Q: What does r2SCAN meta-GGA give for Sr2HfIrO6 in C2/m, #12?
A: The atomic volume is 12.9 Å³ per atom.

Q: What does r2SCAN+D3(BJ) give for C14H18Ag2Cl4N2 in C2/m, #12?
A: The computed band gap Eg is 0.61 eV.

Task: estimate the r2SCAN+rVV10 result for SnNi4S4 in I-42m.
Answer: atomic volume 16.2 Å³ per atom

Task: estimate the PBEsol+DMFT result for Co3N in P6322, #182 ((11-20) in-plane biaxial strain of -1.5%).
Answer: long-time d-shell moment in the paramagnet (maximum over sites) 0.485 Bohr magnetons, largest instantaneous d-shell magnetic moment 1.545 Bohr magnetons and quasiparticle mass renormalisation 1.981

Task: estimate the HSE06 hybrid DFT result for 2H-WTe2 in P63/mmc, #194 (uniaxial [11-20] strain of +0.75%).
Answer: 589 nm reflectivity 40.45 %, index of refraction n for 589 nm light 4.328, Im(ñ) at 589 nm 0.827, index of refraction n for 193 nm light 1.572 and Im(ñ) at 193 nm 2.523

Q: What does HSE06 hybrid DFT give for CaNi2Sb2O4Se2 in I4/mmm, #139 (uniaxial [110] strain of +2.4%)?
A: The DOS near EF (about ±0.4 eV) is 0.275 states/eV per atom.

Task: estimate the r2SCAN meta-GGA result for V3Co4Si in Pmmm, #47.
Answer: DOS near EF (about ±0.2 eV) 0.572 states/eV per atom, DOS spin polarization near EF 88.20 % and maximum site-projected spin moment 1.478 Bohr magnetons

Task: estimate the DFT (PBEsol) result for Fe5Co6Ga in Immm, #71.
Answer: atomic volume 11.1 Å³ per atom